HSE run on orthorhombic Ni3Co3WTa (Amm2, no. 38) finished: lowest zone-center optical phonon frequency (negative if imaginary) = 95.06 cm-1
N12 run on tetragonal perovskite SnSrO3, +3% biaxial (001) strain at constant perpendicular cell length finished: electron effective mass = 0.29 m_e